Q: What does PBEsol give for Zr5Ge3 (P63/mcm) (at 6 GPa)?
A: The mean density of states in a window of roughly ±0.4 eV centred on E_F is 0.508 states/eV per atom.

Q: What does rev-vdW-DF2 give for SnPtS₄ (P3m1) (-3% biaxial strain in the (0001) plane, other dimensions held)?
A: The m_e* is 0.53 m_0.